We ran HSE06 on r2SCAN geometries on an O atom (bonded to 1 In, 1 Ga and 1 Zn at 1.83 to 2.06 Å) in low-density amorphous structure of InGaZnO4 at 5.53 grams per cubic centimetre (defect-free, melt-quenched sample 4) (remark: such values missed their lab check; a learned potential made the glass) and found that its ¹⁷O NMR quadrupolar coupling parameter C_Q is 6.40 MHz.